Calculated properties

bilayer of H-MoSTe (S-Mo-Te from the bottom) on MoSe2 sliding from AbA BaB to AbA CbC stacking, atomic planes listed from the bottom, A/B/C for anions, layers strained to share one in-plane unit cell by r2SCAN+rVV10 (remark: not checked against measurements) => lattice parameter a 3.325 Å, biaxial strain in the MoSe<sub>2</sub> layer 0.69 %, biaxial strain of the H-MoSTe (S-Mo-Te from the bottom) layer -0.73 %, magnitude of the electrostatic potential step across a lone H-MoSTe layer on this lattice 1.536 V, change in the potential step ΔV = V(vacuum above) − V(vacuum below) -39.9 mV, switchable 2D sheet polarization (half the size of the change in dipole per area normal to the plane) 0.176 pC/m
CHCN(a) → CH(a) + CN(a) on the molybdenum (110) surface by harmonic transition-state theory on rev-vdW-DF2 (remark: this method missed its lab check on barriers) => log10 of the forward rate constant in s⁻¹ at 200 °C 8.8, log10 of the forward rate constant in s⁻¹ at 300 °C 9.6, log10 of the forward rate constant in s⁻¹ at 400 °C 10.2, log10 of the reverse reaction rate per site in s⁻¹ at unit coverages and 300 °C 0.9